Simulation summary

Q: What does RPBE//rev-vdW-DF2 give for loss of one H atom from adsorbed CH2N to the surface, forming HCN* and H*, on Al-terminated Al3Ta(110) (remark: not checked against measurements)?
A: The reaction energy (each species adsorbed separately) is 0.98 eV.

Task: estimate the r2SCAN+rVV10 result for MgCp2 adsorbed on fluorinated α-Al2O3(0001), with 15.3 bridging F per nm² (coverage 0.73 per nm², intact).
Answer: net Bader charge on the adsorbate 0.02 e and vacuum level shift on adsorption 0.01 eV

Q: What does r2SCAN+rVV10//rev-vdW-DF2 give for CH2CH* → CH2* + CH* on W(110) (remark: not checked against measurements)?
A: The reaction energy (each species adsorbed separately) is -0.79 eV.

Task: estimate the optB86b-vdW on r2SCAN geometries result for Mg on Ti's site in TiC in Fm-3m (rich limits set by the pure elements or spontaneous vacancies, ignoring other compounds) (remark: not checked against measurements).
Answer: solution energy (Ti-rich, Mg from bulk Mg) 3.53 eV and solution energy (C-rich, Mg from bulk Mg) 2.67 eV

Task: estimate the r2SCAN+rVV10 with PBEsol's Born charges and ε∞ result for the rutile modification of TiO2 ((001) film strained 25% of the way to the lattice of RhO2, space group P42/mnm, the ideal rutile cell's axes a ≤ b, single domain at 0 K and fixed strain) (remark: this method missed its lab check; undoped rutile TiO2 comes out much too soft).
Answer: permittivity between fields of ±1 MV/cm (normal to the film) 278, polarization induced by 1 MV/cm (normal to the film) 24.51 μC/cm² and energy density stored at 1 MV/cm (normal to the film) 10.88 J/cm³

Q: What does DFT (r2SCAN) give for polar orthorhombic (Pca2_1) Hf0.5Zr0.5O2, Al on 6.25% of cation sites, Gd on 6.25% of cation sites, compensating O vacancies on 3.12% of O sites (stress-free, one quasi-random Hf14Zr14Al2Gd2O62 cell, single domain, axis 1 the long one and 3 along the polarization as counted from fluorite) (remark: not checked against measurements)?
A: The piezoelectric constant e31 is -0.05 C/m², the piezoelectric constant e32 is -1.61 C/m², the piezoelectric constant e15 is -0.19 C/m² and the piezoelectric constant e24 is 1.33 C/m².

Q: What does ωB97X-D3(BJ) give for gaseous dmap⁺ (singlet, rearranged, cation of: 1-dimethylamino-2-propoxyl radical)?
A: The zero-point energy is 4.725 eV.

Q: What does r2SCAN ΔSCF give for an O atom (neighbours Zn at 1.95 Å (which has 4 O), Zn at 2.03 Å (4 O), Zn at 2.10 Å (4 O), In at 2.12 Å (4 O); 2.12 Å from the defect) at an O vacancy (charge +2; the missing O was bonded to 2 In and 2 Zn; nearest metals Zn at 2.0 Å, Zn at 2.4 Å, In at 2.4 Å, In at 2.7 Å and Zn at 3.0 Å) in amorphous indium gallium zinc oxide with an atomic ratio of In:Ga:Zn = 5:1:6 (remark: not checked against measurements; a learned potential made the glass; without the cell's charged background, about 0.2 eV higher per unit of positive charge)?
A: The core-level O 1s binding-energy shift (relative to its element's mean in the defect-free film) is 0.36 eV.

Task: estimate the DD-r2SCAN result for a nearest-neighbor Au_Si–Te_Si pair in c-Si (net spin 1 μB at charge 0 and 0 μB at charge -1) (remark: such values missed their lab check).
Answer: vertical emission energy if radiative (electron capture at charge 0) 0.10 eV, vertical photoionization energy (electron release from charge -1) 0.37 eV, vertical emission energy if radiative (hole capture at charge -1) 0.77 eV and vertical photoionization energy (hole release from charge 0) 1.05 eV

Q: What does rev-vdW-DF2 give for CH3CH2CH3 on Cu(111) (remark: this method missed its lab check)?
A: The adsorption energy (negative if bound) is -0.30 eV and the formation energy (against CH4(g) and H2(g)) is 1.03 eV.

Q: What does DFT (r2SCAN) give for SrIrIn4 in Pmma (r2SCAN structure, axes b < c < a)?
A: The ballistic conductance per area (across the (111) plane) is 0.282 ×10¹⁵ S/m².

Q: What does r2SCAN on r2SCAN+rVV10 geometries give for an unsupported 6-cation-layer Hf0.5Zr0.5O2 (110) slab cleaved from the tetragonal P42/nmc phase (indexed on a 3.6 × 3.6 × 5.2 Å cell, Hf and Zr in alternate planes, with 1 × (O replaced by NH) on each face per 26 Å² cell) (remark: not checked against measurements)?
A: The energy of the crystal that it was cut from relative to the bulk monoclinic (P21/c) phase is 114.1 meV per cation.